Within r²SCAN+rVV10, a surface Ir atom (bonded to O and 9 Ir, and to Cl of the adsorbate; 1.0 Å below the adsorbate-free surface's top heavy atom) beside reacted MoCl5 (split into Cl4Mo (on Ir and O) and Cl (on Ir)) on Ir(111) surface with a 1/4 ML (2×2) oxygen overlayer in fcc hollow sites (coverage 0.98 per nm²) (remark: other products may be lower) is found to have a length of the Ir–O bond of 2.03 angstrom, a minimum Ir–Ir bond length of 2.60 angstrom, a max. Ir-Ir bond distance of 2.93 angstrom and an iridium–chlorine bond distance to the adsorbate of 2.40 angstrom.